Calculated properties

Formula; System; Functional; Remark; Shortest bond distance from the O atom, to a neighboring Al [Å]; Q_Bader(O) [e]
interstitial O in a stack of monoclinic HfO2(001) sandwiched between Ti3AlC(001) electrodes; 4.1 Å inside the electrode from interface 1, 7.5×10¹³ per cm²; r²SCAN; one site in one model; 1.83; -1.63